r2SCAN predicts that a (110) slab of Bi2Ru2O7 (bismuth ruthenate) (Fd-3m, no. 227) has an E_surf of 1.0 J/m^2. PBEsol gives the (10-17) Hf4BN2 surface (R-3m, no. 166) an E_surf of 1.8 J/m^2. r2SCAN+rVV10 gives the (1-11) Sn15HfH64 surface (P1, no. 1) an E_surf of 0.1 J/m^2. r2SCAN gives the (101) surface of Ca2MgSi2O7 (P-421m) an E_surf of 1.0 J/m^2. r2SCAN gives the (113) AlMn6Si surface (P4/mmm, no. 123) an E_surf of 2.0 J/m^2. r2SCAN+rVV10 predicts that the (201) surface of Sr3CaS4 (Cmmm) has an E_surf of 0.6 J/m^2. r2SCAN predicts that a (010) slab of BaCuO2 (barium cuprate) (Cmcm, no. 63) has an E_surf of 0.6 J/m^2. r2SCAN gives the (100) surface of Ca2In (Pnma) (remark: perhaps lowered by a distortion) an E_surf of 0.7 J/m^2.